Computed values

formula & system & method & remark & net spin moment (charge state +1) [μB] & length of the C atom's shortest bond, to O (charge state +1) [Å] & intrinsic atomic orbital (IAO) charge of the C atom (charge state +1) [e] & largest Hirshfeld spin of one atom, on C (charge state +1) [μB] \\
\hline
C_i near the SiO$_2$/4H-SiC(1$\bar{1}$00) interface & in a-SiO$_2$, 1.1 Å from interface 1, nearest neighbours 1 C + 1 O (q = +2) and 1 O (q = -2) & HSE06 & one site in one model; its rebonding leaves an atom further out short of a bond & 1 & 1.132 & 0.56 & 0.58 \\